DFT results

With WC, we obtain for AgNi$_{5}$ (space group Pmmm) a magnetic moment of 0.5 μB per atom.
With r2SCAN, we obtain for α-ThSi2-type lanthanum disilicide a phonon-limited resistivity at 300 K of 21 μΩ cm. Experiment gives it a resistivity of 273 μΩ cm (tetragonal, ThSi2 type).
With r2SCAN, we obtain for Cu$_{2}$HgGeS$_{2}$Te$_{2}$ (space group C2) (ε$_{biax}$ = +1% in the (010) plane) an energy relative to the unstrained cell of 0.988 meV/atom and a mean in-plane stress, positive in tension of 0.664 GPa.
Calculations on LaScF$_{6}$ (space group Fm-3m) with HSE06 yield a theoretical smallest direct gap of 9.308 eV.
With r2SCAN, we obtain for MgNi5 (space group Cmmm) a magnetic moment of 0.5 μB per atom.
Calculations on L21 TaFe$_{2}$Al (ε$_{biax}$ = +1.6% in the (110) plane) with r2SCAN yield a density of 10.28 g/cm³, a mean distance to the nearest neighbour of 2.538 Å, a shortest distance from Ta to its first shell of neighbours of 2.540 Å, a longest distance from Ta to its first shell of neighbours of 2.580 Å and a strain normal to the (110) plane of -0.925 %.
Calculations on hexagonal dichromium nitride with HSE06 yield a theoretical band gap of 0.0 eV. As measured, it has a band gap of 0 eV (metallic, no gap).
Calculations on Ca$_{4}$MgTe$_{4}$S (space group Immm) with HSE06 yield a volume of 29 Å³ per atom.